Simulation summary

Compound  System  Method  Remark  ΔG of the reactant complex vs. separated reactants (25 °C) [kJ mol⁻¹]  ΔG of the first intermediate (adduct) vs. separated reactants at 25 °C [kJ mol⁻¹]  Relative Gibbs energy of TS2 (2 H transfers, 25 °C, separated reactants = 0) [kJ mol⁻¹]  Relative Gibbs energy of the adduct INT2 (25 °C, separated reactants as zero) [kJ mol⁻¹]  G_rel of TS3 (Si–O formation + H transfer, 25 °C, zero at isolated reactants) [kJ mol⁻¹]  Relative Gibbs energy of intermediate 3 (adduct, 25 °C, separated reactants = 0) [kJ mol⁻¹]
aqueous etch step in which H3PO4 cleaves the Si-O bond of SiF2-O in the ring cluster SiF2O(SiH2O) used to model strained SiO2  3 extra explicit H2O, [etchant] = 1 M, associative pathway  PBE0-D3(BJ)/SMD//B3LYP-D4  this method missed its lab check  22.2  -13.8  -14.2  -32.1  19.5  -15.7